DFT results

Within PBE0-D3(BJ)//ωB97X-D3(BJ), the gas-phase ion-pair formation e⁻ + (CF3)2CHOH → CF3CHCF3⁺ (rearranged) + OH⁻ + e⁻ (parent molecule: hexafluoroisopropanol) (remark: not checked against measurements) is found to have a thermodynamic threshold energy at 0 K of 11.68 eV. Within PBE0-D3(BJ)//ωB97X-D3(BJ), ion-pair production in the gas phase (e + SiF2Br2 → SiF2Br⁺ + Br⁻ + e) (remark: not checked against measurements) is found to have a thermodynamic threshold energy at 0 K of 9.24 eV. Within B2GP-PLYP-D3(BJ)//ωB97X-D3(BJ), the gas-phase ion-pair formation e⁻ + HfMeCl2 → HfCl2⁺ + CH3⁻ + e⁻ (remark: not checked against measurements) is found to have a thermodynamic threshold energy at 0 K of 10.63 eV. the gas-phase dissociative electron attachment e⁻ + AlMe2(CH2Ph) → AlMe2 + CH2Ph⁻ was studied in B2GP-PLYP-D3(BJ)//ωB97X-D3(BJ) (remark: not checked against measurements), where its thermodynamic threshold energy at 0 K equals 2.18 eV. Within PBE0-D3(BJ)//ωB97X-D3(BJ), electron-impact ion-pair formation from gas-phase CH2FCH2 giving rearranged CH2FCH⁺ and H⁻ (parent molecule: 2-fluoroethyl radical) (remark: not checked against measurements) is found to have a thermodynamic threshold energy at 0 K of 10.92 eV. Within CCSD(T)//ωB97X-D3(BJ), the gas-phase electron-impact dissociative ionization Si(O)H2 + e⁻ → H⁺ + Si(O)H + 2e⁻ (remark: not checked against measurements) is found to have a thermodynamic threshold energy at 0 K of 17.12 eV. Within r2SCAN-D4//ωB97X-D3(BJ), the gas-phase dissociative ionization e⁻ + MoCpCl → MoCl⁺ + Cp + 2 e⁻ (remark: not checked against measurements) is found to have a thermodynamic threshold energy at 0 K of 11.91 eV. the gas-phase dissociative ionization e⁻ + MoO(NMe2)2 → MoO(NMe2)⁺ + NMe2 + 2 e⁻ was studied in PBE0-D3(BJ)//ωB97X-D3(BJ) (remark: not checked against measurements), where its thermodynamic threshold energy at 0 K equals 10.25 eV. Within r2SCAN-D4//ωB97X-D3(BJ), the gas-phase dissociative ionization e⁻ + SnMe(OH)2 → SnMe(OH)⁺ + OH + 2 e⁻ (remark: not checked against measurements) is found to have a thermodynamic threshold energy at 0 K of 10.59 eV. the gas-phase dissociative ionization e⁻ + RuCpEt → RuCp + C2H5⁺ + 2 e⁻ was studied in PBE0-D3(BJ)//ωB97X-D3(BJ) (remark: not checked against measurements), where its thermodynamic threshold energy at 0 K equals 11.20 eV. Within PBE0-D3(BJ)//ωB97X-D3(BJ), the gas-phase ion-pair formation e⁻ + CoH2F → CoHF⁺ + H⁻ + e⁻ (remark: not checked against measurements; a ground state's spin is unsure; a species has a lower, rearranged form) is found to have a thermodynamic threshold energy at 0 K of 10.29 eV. the reaction IrBr2(g) + e⁻ → IrBr⁻(g) + Br(g) was studied in ωB97M-V//ωB97X-D3(BJ) (remark: not checked against measurements; a ground state's spin is unsure), where its thermodynamic threshold energy at 0 K equals 1.44 eV. the gas-phase dissociative ionization e⁻ + BMe3(NMe3) → BMe3⁺ + NMe3 + 2 e⁻ was studied in r2SCAN-D4//ωB97X-D3(BJ) (remark: not checked against measurements), where its thermodynamic threshold energy at 0 K equals 10.07 eV. the gas-phase electron-impact dissociative ionization SnFI2 + e⁻ → F⁺ + SnI2 + 2e⁻ was studied in B2GP-PLYP-D3(BJ)//ωB97X-D3(BJ) (remark: not checked against measurements), where its thermodynamic threshold energy at 0 K equals 20.43 eV. the gas-phase ion-pair formation e⁻ + Mo(PMe3) → Mo⁻ + PMe3⁺ + e⁻ was studied in r2SCAN-D4//ωB97X-D3(BJ) (remark: not checked against measurements; a ground state's spin is unsure), where its thermodynamic threshold energy at 0 K equals 7.64 eV. Within r2SCAN-D4//ωB97X-D3(BJ), the gas-phase dissociative ionization e⁻ + AlCl2(SMe) → AlCl2 + SMe⁺ + 2 e⁻ (remark: not checked against measurements) is found to have a thermodynamic threshold energy at 0 K of 12.69 eV.